PBEsol predicts that LiNbCoAl [P4/nmm] has a calculated band gap of 0.00 eV.

BLYP predicts that LaYO2Te [I4mm] (-2.4% biaxial strain in the (001) plane, other dimensions held) has an orientationally averaged effective hole mass (harmonic average) of 0.478 m₀.

r2SCAN gives W2CoPd2Si4 [P3m1] a DOS within ~0.2 eV of EF of 0.581 states/eV per atom.

revTPSS gives In2PbMo2O8 [R-3m] (remark: doubtful: it includes the strain energy of another functional's geometry) a ΔEf of -1.50 eV/atom.

r2SCAN gives LuSe2 [Pmmn] (+3% uniaxial strain along [100]) (remark: doubtful: the cells may differ in a second way, such as a distortion that only some of them made, so their differences needn't come from the stated change) an energy relative to the unstrained structure of -5.190 meV per atom and a tension-positive uniaxial stress of 2.860 GPa.

OFR2 gives NbCoSn [P-62m] a calculated band gap of 0.00 eV.

PBEsol predicts that Ti6CoCu [I4/mmm] has an elastic stiffness c33 of 167.9 GPa, an elastic stiffness c44 of 79.67 GPa, a VRH Poisson's ratio of 0.317, a longitudinal wave velocity of the polycrystalline aggregate of 6.124 km/s, a polycrystalline transverse sound velocity of 3.169 km/s and a Debye temperature from elastic constants of 430.1 K.

PBEsol predicts that Ca2RuCoSn4 [Amm2] (remark: without LO-TO splitting) has a top zone-centre optical mode of 208 1/cm.

r2SCAN gives Ti2Co [I4/mcm] a DOS within ~0.2 eV of EF of 1.121 states/eV per atom.

PBEsol gives Ni3Sn4 [C2/m] a DOS within ~0.2 eV of EF of 0.413 states/eV per atom.

rVV10 predicts that C10H14O4Pt [P-1] (remark: without LO-TO splitting) has a top zone-centre optical mode of 3113 1/cm.

PBEsol predicts that InGaSc5Sb7 [R3m] has a cell volume per atom of 33.8 Å^3/atom.

r2SCAN predicts that CoCuAl [F-43m] has a cell volume per atom of 13.7 Å^3/atom.

r²SCAN+D3(BJ) gives Nb2WVO8 [Cmmm] (remark: not the ground state) a ΔEf of -2.58 eV/atom.

HSEsol gives C7H8O2Te [P-1] a calculated direct gap Eg,dir of 2.946 eV.

r2SCAN predicts that Mn2Ni2PdCu [I4/mmm] (I4/mmm order with 56% unlike pairs) has a DOS within ~0.4 eV of EF of 0.413 states/eV per atom, a spin polarization near the Fermi level of -25.91 %, a largest local magnetic moment (spin contribution) of 3.879 Bohr magnetons and a relative energy vs. the I4/mmm ordering with 67% heteroatomic pairs of 5.051 meV per atom.

HSE06 predicts that NiZr4N5 [I4/m] has a ΔEf of -1.51 eV/atom.

HSE06 gives Ba2Al2O5 [P4/mmm] an effective mass of electrons of 0.66 m₀.

r2SCAN gives Ni9ZnSb2 [I4/mmm] (I4/mmm order with 56% unlike pairs) a theoretical density of 9.646 g/cm³, a mean NN distance of 2.534 Å, a unit-cell parameter a of 5.143 Å and a lattice parameter c of 21.79 Å.

LDA gives KOsBr6 [R-3m] (at 1 GPa) a largest local magnetic moment (spin contribution) of 1.247 Bohr magnetons.

PBEsol predicts that Au3Ag [Pmm2] has a calculated band gap of 0.00 eV.

SevenNet-l3i5 (machine-learned potential) predicts that Ru2NiSnSi2 [P4/mmm] (remark: doubtful: it relaxed to a cell whose proportions differ from the given one's by over 8%) has a ΔEf of -0.41 eV/atom.

r2SCAN gives W5Te8 [C2/m] (+1.5% uniaxial strain along [001]) a DOS within ~0.4 eV of EF of 0.538 states/eV per atom, an energy relative to the unstrained structure of 1.976 meV per atom and a tension-positive uniaxial stress of 1.704 GPa.

LDA predicts that Ag7Cu [Fm-3m] has a VRH Poisson's ratio of 0.353, a longitudinal wave velocity of the polycrystalline aggregate of 4.348 km/s, a polycrystalline transverse sound velocity of 2.071 km/s and a Debye temperature from elastic constants of 277.9 K.